At the r²SCAN+rVV10 level, the reaction SiH3* → SiH2* + H* (decomposition of an adsorbed fragment; the group's H moves to a surface Ge atom that is three or more bonds from its site, and its Si atom bonds to a surface Ge atom that is two bonds from its site) at the two atoms of one dimer (Ge-SiH3 and Ge-H) on otherwise clean Si(001)-(2×1) with a Ge top layer (2.36 nm² slab cell) (remark: this method missed its lab check on barriers; a state with two lone dangling bonds may have a lower, spin-polarized form) shows an E$_{act}$ of 1.47 eV and an activation energy for the back reaction of 1.40 eV.